{"formula": "bare Ru(0001)", "case": "surface Ru atom (bonded to 9 Ru, and to Al of the adsorbate; level with the adsorbate-free surface's top heavy atom) beside intact adsorbed AlMeCl2, coverage 0.99 per nm²", "xc": "RPBE ΔSCF on r2SCAN+rVV10 geometries", "remark": "its lab check passed, but had no case like this; at best metastable, as a reacted form is lower", "BE(Ru 3d5/2) relative to the Fermi edge with single-line experimental calibration [eV]": 279.54, "XPS chemical shift of Ru 3d5/2 from the substrate component [eV]": -0.46}
{"formula": "adsorbate-free W (110) facet", "case": "Ru atom (bonded to 4 C, and to 4 W of the surface) of intact adsorbed (benzene)(1,3-cyclohexadiene)ruthenium, coverage 0.88 per nm²", "xc": "PBEsol ΔSCF on r2SCAN+rVV10 geometries", "remark": "its lab check passed, but had no case like this; partly dissociated, with a bond stretched by over 18%; its calibration, in a metal, may not carry over; less sure for a transition metal in a compound", "BE(Ru 3d5/2) relative to the Fermi edge with single-line experimental calibration [eV]": 279.51}
{"formula": "clean (110)-oriented RuAl surface", "case": "Ru atom (bonded to 6 C, and to 2 Ru and 2 Al of the surface) of intact adsorbed RuCp2, coverage 1.00 per nm²", "xc": "PBEsol ΔSCF on r2SCAN+rVV10 geometries", "remark": "its lab check passed, but had no case like this; partly dissociated, with a bond stretched by over 18%; its calibration, in a metal, may not carry over; at best metastable, as a reacted form is lower; less sure for a transition metal in a compound", "BE(Ru 3d5/2) relative to the Fermi edge with single-line experimental calibration [eV]": 279.64}
{"formula": "adsorbate-free Cu (100) facet", "case": "Ru atom (bonded to H and 6 C, and to 4 Cu of the surface) of intact adsorbed Ru(EtCp)2, coverage 0.99 per nm²", "xc": "r2SCAN ΔSCF on r2SCAN+rVV10 geometries", "remark": "its lab check passed, but had no case like this; partly dissociated, with a bond stretched by over 18%; its calibration, in a metal, may not carry over; less sure for a transition metal in a compound", "BE(Ru 3d5/2) relative to the Fermi edge with single-line experimental calibration [eV]": 279.65}